First-principles data

wurtzite AlN with Lu on 8.33% of the cation sites ((0001) film at +3% biaxial strain, one quasi-random Al44Lu4N48 cell) was studied in DFT (r2SCAN) (remark: not checked against measurements), where its lattice constant a equals 3.255 Å and its lattice constant c equals 4.906 Å.
Hf0.5Zr0.5O2:Ga (Pca2₁, 12.5% cation-site substitution, 3.12% of O sites vacant for charge balance) ((001) film at +2% biaxial strain, one quasi-random Hf14Zr14Ga4O62 cell) was studied in DFT (LDA) (remark: not checked against measurements; the polar phase is strongly distorted), where its lattice constant a equals 5.296 Å, its lattice constant b equals 5.074 Å and its lattice constant c equals 4.951 Å.
Ti-substituted Pca2₁ ZrO2, 6.25% of cation sites ((111) film at +1% biaxial strain, one quasi-random Zr30Ti2O64 cell) was studied in DFT (LDA) (remark: not checked against measurements), where its lattice constant a equals 5.228 Å, its lattice constant b equals 5.011 Å and its lattice constant c equals 5.026 Å.
Within r2SCAN+rVV10, a rutile TiO2 supercell (8 formula units) with 1 Sr and 2 Ta substituting for Ti atoms (lowest arrangement found, stress-free, space group Cm, the ideal rutile cell's axes a ≤ b) (remark: not checked against measurements) is found to have a lattice constant a of 4.851 Å, a lattice constant b of 4.851 Å, a lattice constant c of 3.071 Å, a volume per formula unit of 35.97 Å³ and a largest deviation of a cell angle from 90° of 5.5 degrees.